formula	symmetry	case	functional	remark	smallest-magnitude principal value of the ¹¹⁵In hyperfine tensor [MHz]	principal ¹¹⁵In hyperfine coupling constant of intermediate magnitude [MHz]	¹¹⁵In hyperfine A-tensor eigenvalue with the largest absolute value [MHz]
zinc-blende InP	No. 216	vacancy–Si defect pair (VIn–SiIn), charge -1, spin 1/2, about C1 symmetry, nucleus: In with 4 P at 2.55 to 2.57 Å, 2.56 Å from the atom with the most spin	HSE06	the isotropic part lacks core polarization	-90.1	-92.7	-98.0